monoclinic ZrO2 in P21/c, Ca on Zr's site next to Cl on O's site, charge 0, spin 1/2, on the O site with 3 Zr at a mean 2.09 Å, about C1 symmetry, nucleus: Zr with 7 O at 2.07 to 2.29 Å and 1 Cl at 2.87 Å, 2.13 Å from the atom with the most spin
functional: r2SCAN on HSE06 geometries
remark: this charge is never the stable one; the isotropic part lacks core polarization; in a test radical the isotropic part was over 25% off the all-electron value
Zr-91 spin-dipolar hyperfine constant A$_{dip}$ (A∥ = A$_{iso}$ + 2A_dip): -0.34 MHz

a-In-Ga-Zn-O (In:Ga:Zn = 1:1:4) containing an H_i defect
functional: HSE06
remark: a learned potential made the glass; the activation energy is too high, to judge by measurements
std. dev. over samples of the long-range hopping barrier from the deepest site, charge +1: 0.09 eV